Simulation summary

γ-AgI(110) on top of orthorhombic Sb2Se3(100) was studied in r2SCAN+rVV10, where its work of separation (WoS) equals 0.184 J m⁻², its shortest interatomic distance across the interface equals 2.71 Å and its dipole-induced potential shift at the interface equals 0.657 eV.
Within r2SCAN+rVV10, fcc Cu(100) on top of orthorhombic SrHfO3(010) (remark: this method failed a lab check: work of separation) is found to have a work of separation (WoS) of 1.35 J m⁻².
Fm-3m TaN(100) on Fm-3m MgO(100) was studied in r2SCAN+rVV10 (remark: this method failed a lab check: work of separation), where its work of separation (WoS) equals 0.686 J m⁻².
fcc Pt(110) on top of tetragonal WO3(001), fit 2 was studied in r2SCAN+rVV10 (remark: this method failed a lab check: work of separation), where its work of separation (WoS) equals 0.809 J m⁻².